compound & symmetry & functional & volume per atom [A^3/atom] \\
\hline
F$_9$LiMn$_2$ & P321 & r²SCAN & 12 \\
Ba4Hf3Ta8O23 & P-3m1 & r²SCAN & 13 \\